Simulation summary

At the hybrid DFT (HSE06) level, orthorhombic MgCd₂O₃ (Cmc2₁) shows a theoretical Eg of 2.28 eV.
According to hybrid DFT (HSE06), rhombohedral Ca₃Sc₂(SeO₃)₆ (R-3c) has a theoretical Eg of 5.38 eV.
According to hybrid DFT (HSE06), trigonal FrV₂SbO₈ (P-3) has a theoretical Eg of 4.45 eV.
At the r2SCAN+rVV10 level, RbTaCl6 (C2/c) shows a theoretical Eg of 3.09 eV.